ordered Hg$_{0.5}$Cd$_{0.5}$S$_{0.5}$Te$_{0.5}$ [No. 156], (11$\bar{2}$0) surface plane, 6.6 Å film by DFT-HSE06 → ionization potential (IP) 6.09 eV
Ge$_{3}$PbSi$_{2}$ [No. 44], (010) surface plane, 18.4 Å film by DFT-PBEsol → mean nearest-neighbour (NN) spacing 2.464 Å, geometric slab thickness excluding atomic radii 17.60 Å, minimum interatomic distance 2.385 Å
ordered W$_{0.5}$Mo$_{0.5}$Se$_{2}$ [No. 9] by PBE+D3(BJ) → average volume per atom 19.8 Å³ per atom
Cd$_{3}$PbS$_{6}$Sn$_{2}$ [No. 6] by DFT-PBE → avg. distance from Pb to its 6 NNs 2.948 Å, avg. distance from Cd to its 6 NNs 2.813 Å
silicon carbide (SiC) [No. 187], sheet, 2 layers by r2SCAN+rVV10 (remark: doubtful) → ionization potential (IP) 4.98 eV; vs expt.: SiC (phase not stated): ionisation energy = 6.5 eV (approximate value)
brucite H$_{2}$MgO$_{2}$, sheet, 3 layers by MACE-MPA-0+D3(BJ) (machine-learned potential) → energy of cleavage 0.47 J m⁻²
strontium hydride (SrH$_{2}$) [No. 225], (111) surface plane, 16.9 Å film by r2SCAN+D4 → computed smallest valence-to-conduction band gap at the same k-point 3.158 eV
ordered Ge$_{0.5}$Si$_{2.5}$N$_{4}$ [No. 6], S$_{N}$ (site 6 of 8), 1 in 16 by DFT-PBEsol → a-axis lattice constant 7.833 Å, lattice constant b 2.980 Å, c 7.926 Å, mean dopant–neighbour distance over the 3 closest atoms 2.151 Å, relative variation of the volume per atom 4.645 %
orthorhombic NiSiTi [No. 62], (001) surface plane, 13.9 Å film by DFT-PBEsol → mean nearest-neighbour (NN) spacing 2.373 Å, geometric slab thickness excluding atomic radii 12.66 Å, minimum interatomic distance 2.248 Å
CoMnNi$_{2}$ [No. 47], (110) surface plane, 3.9 Å film by DFT (LDA) (remark: not the ground state) → mean nearest-neighbour (NN) spacing 2.358 Å, geometric slab thickness excluding atomic radii 2.156 Å, minimum interatomic distance 2.340 Å
ZnTe [F-43m], (110) surface, 4.4 Å film by DFT-PBE → mean nearest-neighbour (NN) spacing 2.589 Å, geometric slab thickness excluding atomic radii 2.631 Å, minimum interatomic distance 2.589 Å
Al$_{4}$LaY [No. 216], Zr$_{La}$, 1 in 4 by SCAN → density of states N(E) averaged over approximately E$_{F}$ ± 0.4 eV 0.496 states/eV per atom